## Ru2Zn3Sn2 [Pnma], (001) surface, ending in Sn over Zn
r2SCAN meta-GGA results
outward displacement of the outermost Sn atoms relative to the slab centre: -0.32 angstrom

## K₂NdP₂S₇ [P2₁/c], (10-3) facet, terminated by KS (out of K₄S₈), with a half-occupied layer of S, PS, Nd, P, a half-occupied layer of S, K₃S₇ (out of K₄S₈) and 2 S beneath, from the bulk band edges
r2SCAN+rVV10 results
remark: 4f levels left out
EA: 2.91 eV

## Pd [Fm-3m], dilute In solute
r2SCAN meta-GGA results
remark: it replaces Pd
heat of solution with respect to the pure elemental solute: -1.99 eV
ΔH_sol at saturation: 0.09 eV
misfit volume ΔV: 3.5 Å³ per solute atom

## ferroelectric orthorhombic HfO₂, complex of an oxygen-site vacancy and a titanium atom occupying a hafnium lattice site (VO–TiHf)
PBE0 results
metastable (+/0) level relative to the valence band maximum: 4.61 eV
metastable (0/−) level relative to the valence band maximum: 4.60 eV
metastable (2−/3−) level relative to the valence band maximum: 6.02 eV
metastable (3−/4−) level relative to the valence band maximum: 5.99 eV

## MgMnSi₂O₆ [C2/c], (010) facet, MgO₂-terminated, with MnO₂ beneath, from the bulk band edges
r2SCAN+U results
ionization energy: 6.37 eV

## Chevrel-phase CuMo₃S₄ [P-1], (100) facet, S-terminated, with Cu beneath
r2SCAN meta-GGA results
E_surf: 0.43 J m-2

## AcBi₃S₆ [P2₁/m], bismuth-on-sulfur antisite defect (BiS), crystallographic site 2e, x/a = 0.1, y/b = 0.25, z/c = 0.93
r2SCAN+rVV10 with HSE06 band edges results
remark: further charges may be stable
0–0 transition energy for electron capture starting from charge state 0: 1.19 eV
reorganization energy for electron capture by the q = 0 defect: 0.34 eV
average phonon energy for electron capture in charge state 0: 23 meV
lower limit on the Huang–Rhys factor for electron capture by a center of charge 0: 14.9
classical electron capture barrier ΔEb (initial charge 0): 0.54 eV
free-to-bound emission peak (radiative electron capture, initial q = 0): 0.85 eV

## Bi2CuSbO6 [P21/c], Mg on Cu's site
HSE06 hybrid DFT results
(+/−) level relative to the valence band maximum: 1.92 eV
(+/−) level's depth below the conduction band minimum: 0.96 eV

## BaTe [Pm-3m], (110) facet, BaTe-terminated, with BaTe beneath
r2SCAN+rVV10 results
E_surf: 0.52 J m-2

## LiEu₄(CN₂)₃I₃ [P6₃/mmc], (10-10) facet, I-terminated, with 2 Eu beneath, from the bulk band edges
r2SCAN meta-GGA results
EA: 1.53 eV

## Sr₂Zr₇O₁₆ [R-3], (01-12) facet, terminated by a half-occupied layer of ZrO₂, with O beneath
r2SCAN meta-GGA results
outward displacement of the outermost Zr atoms relative to the slab centre: -0.19 angstrom
outward displacement of the outermost O atoms relative to the slab centre: 0.07 angstrom

## WGe₂ [Pnma], dilute solid solution of arsenic
r2SCAN meta-GGA results
remark: it replaces Ge
ΔH_sol at saturation: 0.28 eV
misfit volume ΔV: 0.6 Å³ per solute atom